Calculated properties

- CsHgSbSe3 [Cmc2_1, #36], +2% (100) biaxial strain, out-of-plane dimension fixed: LDA harmonic average of the effective mass of holes over crystal directions 0.553 m0, energy difference ΔE with respect to the unstrained lattice 3.339 meV per atom, ⟨σ∥⟩ (tension positive) 0.886 GPa